Computed values

Crystal	Symmetry	Theory	Result
Y7C3OI6	No. 51	r2SCAN+rVV10	average Bader volume per Y atom 15.3 Å3; average Bader volume per C atom 22.1 Å3; average Bader volume per O atom 12.8 Å3; average Bader volume per I atom 46.2 Å3
V4Mo4Cr	No. 139	r2SCAN meta-GGA	average Bader volume per V atom 11.4 Å3; average Bader volume per Mo atom 17.0 Å3; average Bader volume per Cr atom 13.8 Å3
SRO214	No. 142	r2SCAN meta-GGA	average Bader volume per Sr atom 16.3 Å3; average Bader volume per Ru atom 10.3 Å3; average Bader volume per O atom 13.3 Å3
CsSbF6	R-3	r2SCAN meta-GGA	average Bader volume per Cs atom 35.6 Å3; average Bader volume per Sb atom 8.2 Å3; average Bader volume per F atom 16.8 Å3
HfTiPd4	No. 12	r2SCAN meta-GGA	average Bader volume per Hf atom 12.7 Å3; average Bader volume per Ti atom 9.8 Å3; average Bader volume per Pd atom 18.4 Å3
K2WBr4Cl2	C2/m	r2SCAN+U+rVV10	average Bader volume per K atom 22.1 Å3; average Bader volume per W atom 13.8 Å3; average Bader volume per Br atom 36.0 Å3; average Bader volume per Cl atom 30.1 Å3
Ba2AcNpO6	No. 14	r2SCAN+U	average Bader volume per Ba atom 24.7 Å3; average Bader volume per Ac atom 21.5 Å3; average Bader volume per Np atom 15.1 Å3; average Bader volume per O atom 15.9 Å3
MgInGa	No. 189	r2SCAN meta-GGA	average Bader volume per Mg atom 7.3 Å3; average Bader volume per In atom 27.4 Å3; average Bader volume per Ga atom 29.5 Å3
LaY2P3	Immm	r2SCAN meta-GGA	average Bader volume per La atom 21.2 Å3; average Bader volume per Y atom 15.6 Å3; average Bader volume per P atom 31.8 Å3
Pd2GeSi	No. 26	r2SCAN meta-GGA	average Bader volume per Pd atom 16.9 Å3; average Bader volume per Ge atom 14.6 Å3; average Bader volume per Si atom 13.5 Å3
TaTc	No. 221	r2SCAN meta-GGA	average Bader volume per Ta atom 13.8 Å3; average Bader volume per Tc atom 18.1 Å3
FeIr	No. 62	r2SCAN meta-GGA	average Bader volume per Fe atom 9.7 Å3; average Bader volume per Ir atom 16.7 Å3
La2PdPt3Ge4	P-4m2	r2SCAN meta-GGA	average Bader volume per La atom 21.1 Å3; average Bader volume per Pd atom 19.3 Å3; average Bader volume per Pt atom 23.1 Å3; average Bader volume per Ge atom 15.9 Å3
Mg7Au2Ga	No. 156	r2SCAN meta-GGA	average Bader volume per Mg atom 7.8 Å3; average Bader volume per Au atom 52.3 Å3; average Bader volume per Ga atom 48.7 Å3
Cs2AgScBr6	Fm-3m	r2SCAN+rVV10	average Bader volume per Cs atom 38.3 Å3; average Bader volume per Ag atom 19.1 Å3; average Bader volume per Sc atom 10.3 Å3; average Bader volume per Br atom 36.5 Å3
Cs2CaHgSb2	No. 72	r2SCAN+rVV10	average Bader volume per Cs atom 42.4 Å3; average Bader volume per Ca atom 16.2 Å3; average Bader volume per Hg atom 29.5 Å3; average Bader volume per Sb atom 51.1 Å3